DFT results

rhombohedral Ni4Ga3Ge4 [R-3m, no. 166], temperature: 1200
functional: PET-MAD, by classical dynamics
linear thermal expansivity α averaged over 300–1200 K in MD with a foundation potential: 18.6 10⁻⁶/K